Calculated properties

| formula | symmetry | functional | volume per atom [Å³/atom] |
|---|---|---|---|
| InSbTe₄ | C2/m | HSE06+D3 | 29.3 |